First-principles data

## SrNb2O6 in Pnma
r²SCANh results
clamped-ion dielectric permittivity ε(∞): 4.61
frequency of the softest optical mode at the Brillouin-zone center: -62 cm-1
highest phonon frequency at Γ with the non-analytical term correction: 897 cm-1

## MnNi4Zn3 in R-3m
DFT (r2SCAN) results
max. atomic moment: 3.66 Bohr magnetons
volume magnetization μ_0M: 0.67 T
absolute value of the spin polarization at E_F: 22 %
magnetic energy difference ΔE = E_other − E_FM (lowest-energy other order): 28 meV per magnetic atom

## Sc7Ru2Te2 in Imm2
DFT (r2SCAN) results
calculated density: 5.30 g/cc
ΔE vs. competing phases: 21 meV atom⁻¹
crystal binding energy relative to isolated atoms: 4.87 eV/atom
DOS(E_F): 0.54 per eV per atom

## GeSe2 in I-42d, (1 1 2) slab
DFT (r2SCAN) results
surface formation energy: 0.36 J m⁻²

## LaPaSe4 in R-3m
r²SCANh results
remark: without LO-TO splitting
ω_max(Γ): 199 cm-1

## CePt3B in P4mm
DFT (r2SCAN) results
elastic shear modulus: 65 GPa
Young's modulus E: 175 GPa

## Y3C2 in P-3m1
DFT (r2SCAN) results
line resistivity at 8 nm linewidth and 300 K (square cross-section, r2SCAN with any spin-orbit coupling correction): 53.9 micro-ohm cm
τ_Drude (300 K, r2SCAN, SOC-corrected where applicable): 28.1 fs
r2SCAN Ziman electron-phonon resistivity at 77 K, SOC-corrected where applicable: 4.71 micro-ohm cm
plasma frequency (r2SCAN, with any SOC correction): 2.03 eV
(1/ρ)(dρ/dT) of the phonon-limited resistivity at 300 K in r2SCAN with any SOC correction: 0.408 % per K
maximum-to-minimum directional resistivity ratio: 10.02

## CaTi4O9 in P4/n
DFT (r2SCAN) results
V/N: 12.2 Å^3/atom

## β-HgS
hybrid DFT (HSE06) results
net magnetization: 0.00 Bohr magnetons per atom

## Ni2V2O7 in P21/c
r²SCAN+U with the gap of HSE06, with independent particles results
248 nm k value of the film: 0.90
thin-film refractive index (n) at λ = 248 nm: 2.84

## orthorhombic perovskite YScO3
DFT (r2SCAN) results
maximum over directions of the r2SCAN lattice thermal conductivity (LTC) at 300 K: 3.80 W m-1 K-1

## Hf3WN6 in Cmc21
DFT (r2SCAN) results
phonon thermal conductivity κ_ph in the direction where it is highest, from the Boltzmann equation with r2SCAN at 300 K: 7.20 W m-1 K-1

## Y3NiGe3 in C2/m
DFT (r2SCAN) results
elastic shear modulus: 61 GPa
Young's modulus E: 149 GPa

## KCu2Se2 in I4/mmm
r²SCAN+rVV10 results
bulk elastic modulus: 42 GPa

## AgMg2GaSe4 in I-42m
DFT (r2SCAN) results
bulk elastic modulus: 53 GPa

## AsPO5 in P41212
DFT (r2SCAN) results
enthalpy of formation: -1.53 eV/atom